Calculated properties

formula	case	theory	remark	result
otherwise H-covered Si(001)-2×1 with rebonded SB steps	reaction Si3H8(g) → Si2H5* + SiH3* (dissociative adsorption) at two neighbouring rebonded atoms at a step's foot (bare Si and bare Si), 4.73 nm² cell	transition-state theory on rev-vdW-DF2//r²SCAN+rVV10	r2SCAN+rVV10 missed its lab check on barriers; a barrierless path may exist	log10(rate/s⁻¹) per free site from the gas at 1 Torr, 400 °C 4.4; log10(rate/s⁻¹) per free site from the gas at 1 Torr, 600 °C 3.6; log10(rate/s⁻¹) per free site from the gas at 1 Torr, 800 °C 3.2; log10(rate/s⁻¹) per free site from the gas at 1 Torr, 1000 °C 3.0; log10[k(400 °C)/s⁻¹], starting from the adsorbed state 11.6; log10[k(600 °C)/s⁻¹], starting from the adsorbed state 11.7
α-quartz SiO2(0001) with 9.7 F per nm²	etch step (*O)SiF3 + HF(g) → *OH + SiF4(g) (HF breaking the last Si-O back bond; once the site has reacted with 1 HF), 1.44 nm² cell	transition-state theory on HSE06-D3(BJ)//r²SCAN+rVV10 with a CCSD(T) cluster correction	r2SCAN+rVV10 missed its lab check on barriers	log10(r/s⁻¹) for barrier crossing per vacant site from the gas at 1 Torr and 25 °C -16.5; log10(r/s⁻¹) for barrier crossing per vacant site from the gas at 1 Torr and 250 °C -8.7; log10(r/s⁻¹) for barrier crossing per vacant site from the gas at 1 Torr and 600 °C -4.4; log base 10 of the per-second reaction rate constant of the adsorbed species at 25 °C -10.6; log base 10 of the per-second reaction rate constant of the adsorbed species at 250 °C -1.4
chlorine-passivated silicon (001) surface with 2×1 periodicity	reaction SiH4(g) + Cl* → SiH3* + HCl(g) (exchange with a surface group; the two bonds swap partners) at a surface Ge atom next to Ge, periodic surface cell, 2.36 nm²	transition-state theory on RPBE//r²SCAN+rVV10	not checked against measurements; other bonds change too	log10(rate/s⁻¹) per free site from the gas at 1 Torr, 400 °C -14.7; log10(rate/s⁻¹) per free site from the gas at 1 Torr, 600 °C -10.5; log10(rate/s⁻¹) per free site from the gas at 1 Torr, 800 °C -7.9; log10(rate/s⁻¹) per free site from the gas at 1 Torr, 1000 °C -6.1
clean p(2×2)-reconstructed Ge(100) surface with buckled dimers	etch step CH3F(g) → CH3 (on 1 Ge) + F (on 1 Ge) (CH3F breaking its C-F bond), 1.28 nm^2 surface supercell	transition-state theory on r²SCAN+rVV10	not checked against measurements	log10(rate/s⁻¹) per free site, from the gas at 1 Torr and 25 °C 0.6; log10(rate/s⁻¹) per free site, from the gas at 1 Torr and 250 °C 1.2; log10(rate/s⁻¹) per free site, from the gas at 1 Torr and 600 °C 1.7; log10 of the kinetic constant in s⁻¹ for the adsorbed molecule passing over the barrier at 25 °C 4.5; log10 of the kinetic constant in s⁻¹ for the adsorbed molecule passing over the barrier at 250 °C 7.7; log10 of the kinetic constant in s⁻¹ for the adsorbed molecule passing over the barrier at 600 °C 9.5